quartz (silica) (space group P3₂21), complex formed by phosphorus incorporated on the silicon sublattice and a vacancy on the silicon sublattice, overall spin moment 1 μB when the defect charge is -2, 0 μB when it is -3, metastable arrangement when it is -3
functional: DFT (r2SCAN)
remark: one charge is never the lowest (negative U); an unsure charge correction; one vibration describes it poorly; such values missed their lab check
Huang–Rhys factor in charge state -2, starting from the geometry of charge state -3: 44
ħΩ (charge -2, -2/-3 configuration coordinate): 20 meV
Huang–Rhys factor in charge state -3, starting from the geometry of charge state -2: 72
ħΩ (charge -3, -2/-3 configuration coordinate): 21 meV
luminescence band width at 0 K for capture of a hole by the defect with charge -3: 0.51 eV

gallium nitride (GaN), complex formed by calcium incorporated on the gallium sublattice and phosphorus incorporated on the nitrogen sublattice, overall spin moment 0 μB when the defect charge is +3, 1 μB when it is +2, metastable arrangement when it is +2
functional: DD-r2SCAN
remark: it has rearranged away from the named sites; one charge is never the lowest (negative U); the same atoms are lower as another defect; a lower electronic state was found; one vibration describes it poorly; such values missed their lab check
Huang–Rhys factor in charge state +3, starting from the geometry of charge state +2: 38
ħΩ (charge +3, +3/+2 configuration coordinate): 42 meV
Huang–Rhys factor in charge state +2, starting from the geometry of charge state +3: 58
ħΩ (charge +2, +3/+2 configuration coordinate): 37 meV